[binary-encounter-Bethe (BEB) theory on Hartree-Fock orbitals with an ωB97M-V threshold] gaseous SiCl2(CO), name: carbonyldichlorosilicon (remark: not checked against measurements): electron-impact ionisation rate coefficient for Maxwellian electrons at kT = 2 eV = 2.9e-16 m³/s, electron-impact ionisation rate coefficient for Maxwellian electrons at kT = 3 eV = 2.4e-15 m³/s, electron-impact ionisation rate coefficient for Maxwellian electrons at kT = 5 eV = 1.6e-14 m³/s, electron-impact ionisation rate coefficient for Maxwellian electrons at kT = 10 eV = 8.2e-14 m³/s
[optB86b-vdW] 3-layer stack of GaS in AbbA BccB CbbC stacking, registry given bottom first, anions in caps (remark: not checked against measurements): valence band maximum with respect to the top-surface vacuum level = -5.980 eV, energy of the conduction band bottom with the top-side vacuum level set to zero = -4.076 eV
[PBEsol on rescaled r2SCAN geometries] additional H atom in a-Ir45Ta55, ensemble average over cells, no zero-point contribution (remark: the same calculation in r2SCAN missed its lab check on diffusion barriers; for H in metallic glasses such barriers are mostly above the measured ones; a learned potential made the glass): permeability activation energy EΦ per atom referenced to H2(g) = 0.38 eV, diffusion barrier = 0.94 eV
[HSE06 hybrid DFT] zinc-blende SiGe [F-43m], interstitial Fe, an ordered alloy, net spin 3 μB at charge +1 and 2 μB at charge 0: generalized coordinate change ΔQ, charge states +1/0 = 1.56 amu^½ Å, maximum atomic displacement between charge states +1 and 0 = 0.12 Å
[r2SCAN meta-GGA] a-In-Zn-O (cation ratio In:Zn = 1:5), O atom (bonded to 2 In and 2 Zn; 3.46 Å from the defect) at an O vacancy (charge 0; the missing O was bonded to 4 Zn; nearest metals Zn at 1.7 Å, Zn at 1.9 Å, Zn at 2.1 Å, Zn at 2.8 Å and Zn at 2.9 Å) (remark: such values missed their lab check; a learned potential made the glass; it may ionize in a larger cell): electric quadrupole coupling constant C_Q of the O-17 nucleus = 1.89 MHz, EFG asymmetry parameter η = 0.52
[RPBE//rev-vdW-DF2] CCHCHCC* dissociation into CHCC* and CHC* on Mo(111) (remark: a much lower path may exist): activation barrier relative to the adsorbed reactant = 1.32 eV
[CCSD(T)//ωB97X-D3(BJ)] the gas-phase ion-pair formation e⁻ + SOF2 → SOF⁺ + F⁻ + e⁻ (remark: not checked against measurements): Eth (thermochemical, 0 K) = 10.36 eV
[HSE06 ΔSCF on r2SCAN geometries] amorphous In-Ga oxide (In:Ga = 1:1), Ga atom (with a share of the trapped electrons; neighbours O at 1.87, 1.88 and 2.03 Å; nearest metal In at 2.68 Å; 3.89 Å from the defect) at interstitial H (charge -1; as a hydroxyl; nearest metals Ga at 2.4 Å, Ga at 2.5 Å, Ga at 2.5 Å, Ga at 2.8 Å and In at 2.9 Å) (remark: not checked against measurements; a learned potential made the glass; it may ionize in a larger cell; metals trap two of the electrons, and in HSE06 such forms are almost never as stable as charge +1; includes a lasting rearrangement of the glass; without the cell's charged background, about 0.2 eV higher per unit of positive charge): Ga 2p XPS binding energy shift vs. the mean over Ga atoms in the defect-free film = -1.32 eV